In4Al3As6Sb (Cm), neutral As vacancy (site 2 of 6), 42-atom cell
functional: N12-SX
theoretical maximum gap around the Fermi energy: 0.295 eV
theoretical energy gap between occupied and unoccupied states: 0.000 eV

Ga₈S₂Se₅Te (P1), neutral Te antisite on the Ga site (Te_Ga) (site 6 of 8), supercell of 32 atoms
functional: N12
remark: doubtful
theoretical maximum gap around the Fermi energy: 0.209 eV

hexagonal InGaO3 (P63/mmc), Sc substituting for Ga, 1 in 6
functional: HSE06
theoretical maximum gap around the Fermi energy: 3.517 eV
theoretical energy gap between occupied and unoccupied states: 3.517 eV
expt.: undoped InGaO3 (β-Ga2O3 type, C2/m): band gap 3.3 eV (approximate)

In2Ga6Se7S, Br substituting for Se (site 1 of 7) in a sheet, 1 in 14
functional: HSE06
remark: doubtful: this method may have relaxed the cell to another structure than the given one
theoretical maximum gap around the Fermi energy: 1.862 eV

CdMg₃O₆Zn₂ (Pmm2), Hg substitutional on Zn (Hg_Zn) (site 1 of 2), substituted fraction x = 1/8
functional: CAM-B3LYP
theoretical maximum gap around the Fermi energy: 5.443 eV
theoretical energy gap between occupied and unoccupied states: 5.443 eV

In3Ga2P2As3 (Cm), neutral In-on-Ga antisite (next to 3 As and 1 P), 30-atom cell
functional: HSE06
theoretical maximum gap around the Fermi energy: 0.998 eV
theoretical energy gap between occupied and unoccupied states: 0.998 eV

NaHCN₂ (Pbcm), P substitutional on N (P_N) (4-fold site), 12.5% P-doped
functional: HSE06
theoretical maximum gap around the Fermi energy: 3.987 eV
theoretical energy gap between occupied and unoccupied states: 3.987 eV

Fe₄P₁₂Th (Im3̄), neutral P vacancy defect (Vac_P), supercell of 34 atoms
functional: HSE06
theoretical maximum gap around the Fermi energy: 0.675 eV
theoretical energy gap between occupied and unoccupied states: 0.675 eV
total magnetic moment per cell: 1 μB
largest on-site spin moment: 0.443 μB